Simulation summary

Sn5SiC6 (space group P31m) by PBE+D3 (remark: doubtful: it includes the strain energy of another functional's geometry) => mixing energy relative to SiC and SnC in the P63mc structure 26.12 meV atom⁻¹